Simulation summary

Q: What does r2SCAN give for Rh5Si3 (Pbam)?
A: The colour CIELAB (L*) is 80, the colour CIELAB (a*) is -1, the colour CIELAB (b*) is 4 and the colour CIELAB (C*) is 4.

Q: What does r2SCAN give for SrPd4Si2 (P42/mnm)?
A: The colour CIELAB (L*) is 81, the colour CIELAB (a*) is 3, the colour CIELAB (b*) is 6 and the colour CIELAB (C*) is 7.

Task: estimate the r2SCAN result for Y10Ga3Te3 (P-62m).
Answer: colour CIELAB (L*) 75, colour CIELAB (a*) -4, colour CIELAB (b*) 6 and colour CIELAB (C*) 8

Task: estimate the r2SCAN result for RhAs4 (P2_1/c).
Answer: colour CIELAB (L*) 72, colour CIELAB (a*) 0.00, colour CIELAB (b*) -3 and colour CIELAB (C*) 3